First-principles data

r²SCAN predicts that Y2IrIn [P4/mmm] has a mean Bader charge (Y) of 1.59 e, a mean Bader charge (Ir) of -2.06 e and a mean Bader charge (In) of -1.13 e. r²SCAN predicts that Sr2Ca2Zn [I4/mmm] has a magnetisation of 0.010 T and a spin polarisation at Fermi level of -17 %. r2SCAN+rVV10 gives monocarboaluminate (Ca4Al2(CO3)(OH)12·5H2O) an elastic constant (C45) of -2.4 GPa, an elastic constant (C46) of 2.1 GPa and an elastic constant (C56) of -7.2 GPa. r2SCAN with spin–orbit coupling gives CaMg2BiAs [P3m1] a valence spin splitting of 0.00 meV, a conduction spin splitting of 0.00 meV and a conduction spin splitting coefficient α of 0.28 eV Å.